Calculated properties

| crystal | symmetry | case | functional | remark | result |
|---|---|---|---|---|---|
| triclinic CuGaCl2I2 | P1 | neutral missing Cu atom, 36 atoms/cell | r2SCAN | - | calculated max. energy gap near EF 2.608 eV; calculated gap between the highest occupied and lowest unoccupied levels 0.000 eV |
| orthorhombic MgHg2Se3 | Imm2 | - | OFR2 | doubtful: the gap is so narrow that the bands may be inverted | effective mass of electrons 0.04 m₀ |
| hexagonal Co2PdNi | P-6m2 | - | r²SCAN+SOC | - | D(E) averaged from about 0.2 eV below to about 0.2 eV above EF 0.906 states/eV per atom; maximum local spin moment 1.981 μ_B; maximum absolute m_orb over all atomic sites 0.079 μ_B |
| WMoCrC3 | P3m1 | - | MACE-MPA-0 (machine-learned potential) | - | enthalpy of formation 0.00 eV/atom |
| monoclinic HfZr5N5 | C2/m | (100) slab, thickness t = 4.8 Å | r²SCAN+SOC | - | electron work function 2.93 eV |
| LaAg3In2 | P63/mmc | (10-10) surface, 12.4 Å film | r2SCAN | - | calculated energy gap 0.00 eV |
| triclinic Ge8SSe6Te | P1 | Ge-site Sn (site 4 of 8), 1/24 substitution | r2SCAN | doubtful: it relaxed to a cell whose proportions differ from the given one's by over 8% | calculated max. energy gap near EF 0.451 eV; calculated gap between the highest occupied and lowest unoccupied levels 0.451 eV |
| trigonal Nb3TeCl7 | P-3m1 | free-standing 2D crystal, N = 2 layers | rVV10 | - | electron affinity 4.66 eV |
| ZrSnGeSiO8 | P1 | - | MACE-MPA-0 (machine-learned potential) | - | average volume per atom 20.6 Å³/atom |
| tetragonal Tl2MnSnTe4 | I-42m | (100) slab, thickness t = 4.2 Å | PBEsol+DMFT | not the ground state | calculated energy gap 0.91 eV |
| rhombohedral InAl4N2P3 | R3m | (11-20) slab, thickness t = 5.5 Å | r²SCAN+rVV10 | - | E_vac − E_VBM 5.45 eV |
| rhombohedral Cd4SnS4Se | R3m | neutral antisite Cd on the S sublattice (site 1 of 4), 30-atom host supercell, chemical potentials taken from the elemental phases | HSE06 | doubtful: it includes the strain energy of another functional's geometry | defect formation energy 3.58 eV |